Task: estimate the BEEF-vdW result for V_{La}^{×} (8-fold site) in La3InSn3 (#2) (28-atom cell, from the pure elements) (remark: doubtful: it includes the strain energy of another functional's geometry).
Answer: formation enthalpy 2.45 eV

Task: estimate the HSE06 result for V4Mo5(1 1 0) surface (#139) (12.9 Å film).
Answer: calculated Eg 0.00 eV

Q: What does GGA-PBEsol give for TiHf2NbC4(11-20) surface (#160) (4.8 Å film)?
A: The density of states within about 0.2 eV of the Fermi energy is 0.430 states/eV per atom.

Q: What does GGA-PBEsol give for SrMgPtGa2 (#44)?
A: The average volume per atom is 21.0 A^3/atom.

Q: What does SevenNet-0 (machine-learned potential) give for Na4SiCN4 (#12) (remark: doubtful)?
A: The GH is 21.67 GPa, the modulus of elasticity (Hill average) is 55.38 GPa, the highest Γ-point phonon frequency of the simulation cell is 1991 cm-1, the mixing energy relative to Na2CN2 and Na2SiN2 in the C2/m structure is 16.30 meV/atom, the Poisson's ratio (Voigt–Reuss–Hill average) is 0.278 and the longitudinal wave velocity of the polycrystalline aggregate is 5.802 km/s.

Task: estimate the HSE06+D3 result for a freestanding sheet of HfZr2S3Se3 (#146) (3 layers) (remark: doubtful).
Answer: ionization potential 6.45 eV

Task: estimate the GGA-PBEsol result for V_{P}^{×} (site 7 of 8) in InGaP2 (#160) (48-atom cell) (remark: doubtful).
Answer: net magnetic moment of the simulation cell (spin only) 0.375 μB and max. atomic spin moment ms 0.030 μB

Q: What does r²SCAN give for Cd6ZnSTe6 (#1)?
A: The cell parameter a is 4.519 angstrom, the lattice parameter b is 7.831 angstrom and the lattice parameter c is 13.55 angstrom.

Task: estimate the WC result for Ag3Cu2Al3 (#156).
Answer: density of states within about 0.4 eV of the Fermi energy 0.305 states/eV per atom

Task: estimate the HSE06 result for La2AlGaO6 (#14).
Answer: E_f -3.12 eV atom⁻¹

Q: What does GGA-PBEsol give for VCoSi (R-3m)?
A: The c33 is 303.6 GPa, the c44 is 111.5 GPa, the Poisson's ratio (Voigt–Reuss–Hill average) is 0.303, the longitudinal wave velocity of the polycrystalline aggregate is 7.340 km/s, the isotropic aggregate VS is 3.904 km/s and the Debye temperature from elastic constants is 549.9 K.

Q: What does LDA give for CsMgI3(10-10) surface (#194) (14.1 Å film) (remark: doubtful: it includes the strain energy of another functional's geometry)?
A: The surface energy σ is 0.10 J/m2.

Task: estimate the r²SCAN result for V_{Zr}^{×} in a sheet of Zr2TaS6 (27-atom cell).
Answer: z_max − z_min of the atomic positions 3.010 angstrom, average outward breathing displacement of the defect's nearest neighbours 0.030 angstrom and max. displacement of host atoms 0.237 angstrom

Task: estimate the PET-OMat-S (machine-learned potential) result for a zinc-on-boron substitution (next to 1 C) in B6 C1 (R3̄m) (1 out of 48).
Answer: substitutional energy 3.04 eV

Task: estimate the N12 result for PtNiO2(11-20) surface (#166) (8.5 Å film) (remark: not the ground state).
Answer: density of states within about 0.2 eV of the Fermi energy 0.636 states/eV per atom, spin polarization P close to the Fermi level 36.70 % and max. atomic spin moment ms 0.886 μB

Task: estimate the TM result for I_{Te} (site 3 of 4) in Mg3Zn5Se4Te4 (#6) (1 in 8) (remark: doubtful: it includes the strain energy of another functional's geometry).
Answer: substitutional energy 1.07 eV

Q: What does GGA-PBEsol give for Ga_{Cr}^{×} in La2CrGa6 (#225) (36-atom cell) (remark: not the ground state)?
A: The density of states within about 0.4 eV of the Fermi energy is 0.432 states/eV per atom, the spin polarization P close to the Fermi level is 13.64 % and the max. atomic spin moment ms is 1.850 μB.

Task: estimate the GGA-PBEsol result for V_{Pt}^{×} (site 2 of 5) in Y3TaPt12 (#123) (32-atom cell).
Answer: density of states within about 0.4 eV of the Fermi energy 0.467 states/eV per atom

Q: What does r²SCAN give for Ta_{Ca} (next to 6 Ge) in CaInGe (#194) (25% Ta) (remark: doubtful)?
A: The lattice parameter c is 16.22 angstrom.

Q: What does r²SCAN give for Y3Te2Se (#139)?
A: The average volume per atom is 27.7 A^3/atom.

Q: What does MEAM (force field) give for MnFe3Ni2(1 1 0) surface (#99) (6.0 Å film)?
A: The surface energy σ is 1.95 J/m2.

Q: What does GGA-PBEsol give for a neutral Pd-on-Nb antisite in TiNbPdZn (P4mm) (32-atom cell, from the pure elements)?
A: The formation enthalpy is -0.49 eV.

Task: estimate the HSE12s result for VWRh6 (#187).
Answer: density of states within about 0.4 eV of the Fermi energy 0.549 states/eV per atom

Q: What does r²SCAN give for a neutral Se vacancy (next to 2 Cu and 2 Pd) in PdCu2Se4 (Imma) (28-atom cell, from the pure elements)?
A: The formation enthalpy is 0.91 eV.